Calculated properties

VTa2NbS8 (Pmmm), -2% biaxial strain in the (001) plane by DFT (r2SCAN) => magnetization M 0.15 μB per atom
O5 Sb1 Ta1 (Amm2, no. 38) by DFT (PBEsol) => ⟨ε∞⟩ 4.708